Calculated properties

Formula & Symmetry & Case & Method & Remark & Result & measured \\
\hline
fcc Cu & - & - & vdW-DF-cx & - & D(E) averaged from about 0.4 eV below to about 0.4 eV above EF 0.271 states/eV per atom & - \\
Y₂BiO₂ & I4/mmm & -0.75% biaxial strain in the (001) plane, indexed on the ordered cell & DFT-PBE & - & D(E) averaged from about 0.4 eV below to about 0.4 eV above EF 0.115 states/eV per atom & - \\
PdAl2 & Fm-3m & (111) surface, 10.3 Å film & LDA (VWN) & doubtful & D(E) averaged from about 0.2 eV below to about 0.2 eV above EF 0.478 states/eV per atom & - \\
Ta₂WCo₉ & R3̄m & (0001)-oriented surface, slab thickness = 18.4 Å & DFT-PBEsol & - & surface formation energy 3.17 J m⁻² & - \\
2H-CuGaO₂ & P6₃/mmc & neutral Ga_Cu defect, cell size N_atoms = 32 & DFT-PBEsol & - & mean radial shift ⟨Δr⟩ of the defect's first neighbours (negative if inward) 0.092 Å; largest displacement magnitude among host-lattice atoms 0.096 Å & - \\
orthorhombic ZnSiN2 & Pna21 & (010) surface, 9.5 Å film & PBE+D3(BJ) & doubtful: it includes the strain energy of another functional's geometry & surface formation energy 2.54 J m⁻² & - \\
BiSbSe₃ & - & two-dimensional (2D) nanosheet & LAK & - & theoretical largest eigenvalue gap in the neighborhood of the Fermi level 1.134 eV; theoretical energy of the lowest unoccupied state relative to the highest occupied state 1.134 eV & - \\
nickeline (NiAs) & P6₃/mmc & - & DFT-r2SCAN & - & formation enthalpy -0.31 eV per atom & formation enthalpy -72 kJ/mol (hexagonal, 298 K) \\